Calculated properties

- inward diffusion of O at the Si-terminated (021) face of the C49 phase of TiSi2, axes a < c < b, the most weakly bound atom of an adsorbed layer of 9.8 O atoms/nm² (8 per cell), with the others left on the surface, from its most stable site on the surface to that up to 2.37 Å deep: BEEF-vdW on rescaled rev-vdW-DF2 geometries (remark: not checked against measurements; the real surface would probably be partly covered by its own adatoms; the layer reconstructs the surface, and other reconstructions may be lower; the highest saddle may be that of a move along the surface; not the effective barrier, as the route passes a lower minimum that would trap the atom) energy of the saddle point relative to the starting site, without zero-point energy 1.02 eV